DFT results

[an optimally tuned hybrid (PBE-based, with a spin-orbit correction)] Rb2PtS2 (Immm): calculated band gap indirectness (E_dir − E_g) from the optimally tuned hybrid = 0.61 eV
[an optimally tuned hybrid (PBE-based)] KSi2N3 (C2/c): calculated band gap indirectness (E_dir − E_g) from the optimally tuned hybrid = 0.09 eV, tuned short-range exact-exchange mixing parameter = 28.9 %, spread of the WF selected for tuning = 1.46 Å²
[an optimally tuned hybrid (PBE-based, with a spin-orbit correction)] KTl3Br4 (Pm-3m): calculated band gap indirectness (E_dir − E_g) from the optimally tuned hybrid = 0.00 eV
[an optimally tuned hybrid (PBE-based, with a spin-orbit correction)] K2LiTlCl6 (Fm-3m): calculated band gap indirectness (E_dir − E_g) from the optimally tuned hybrid = 0.00 eV
[an optimally tuned hybrid (PBE-based, with a spin-orbit correction)] ferroelectric LiTaO3 (R3c): calculated band gap indirectness (E_dir − E_g) from the optimally tuned hybrid = 0.02 eV
[an optimally tuned hybrid (PBE-based, with a spin-orbit correction)] ordered Sr0.2Ca0.8O (R-3m): calculated band gap indirectness (E_dir − E_g) from the optimally tuned hybrid = 0.36 eV
[an optimally tuned hybrid (PBE-based)] B4O4F4 (I4/mmm): calculated band gap indirectness (E_dir − E_g) from the optimally tuned hybrid = 0.03 eV, tuned short-range exact-exchange mixing parameter = 48.7 %, spread of the WF selected for tuning = 4.39 Å²
[an optimally tuned hybrid (PBE-based, with a spin-orbit correction)] CaHgO2 (R-3m): calculated band gap indirectness (E_dir − E_g) from the optimally tuned hybrid = 0.44 eV
[an optimally tuned hybrid (PBE-based)] Na2Ca2(CO3)3 (Amm2): calculated band gap indirectness (E_dir − E_g) from the optimally tuned hybrid = 0.00 eV, tuned short-range exact-exchange mixing parameter = 38.2 %, spread of the WF selected for tuning = 2.05 Å²
[an optimally tuned hybrid (PBE-based, with a spin-orbit correction)] CaGeN2 (I-42d): calculated band gap indirectness (E_dir − E_g) from the optimally tuned hybrid = 0.00 eV
[an optimally tuned hybrid (PBE-based, with a spin-orbit correction)] CsScS2 (I-42d): calculated band gap indirectness (E_dir − E_g) from the optimally tuned hybrid = 0.00 eV
[an optimally tuned hybrid (PBE-based, with a spin-orbit correction)] KTaF6 (Fm-3m): calculated band gap indirectness (E_dir − E_g) from the optimally tuned hybrid = 0.00 eV
[an optimally tuned hybrid (PBE-based, with a spin-orbit correction)] TlPbCl3 (Cmcm): calculated band gap indirectness (E_dir − E_g) from the optimally tuned hybrid = 0.20 eV
[an optimally tuned hybrid (PBE-based, with a spin-orbit correction)] ordered Cs0.5Rb1.5S (Pmc21): calculated band gap indirectness (E_dir − E_g) from the optimally tuned hybrid = 0.00 eV
[an optimally tuned hybrid (PBE-based, with a spin-orbit correction)] Cs2SnO2F2 (I4/mmm): calculated band gap indirectness (E_dir − E_g) from the optimally tuned hybrid = 0.92 eV
[an optimally tuned hybrid (PBE-based, with a spin-orbit correction)] KZnP (P63/mmc): calculated band gap indirectness (E_dir − E_g) from the optimally tuned hybrid = 0.00 eV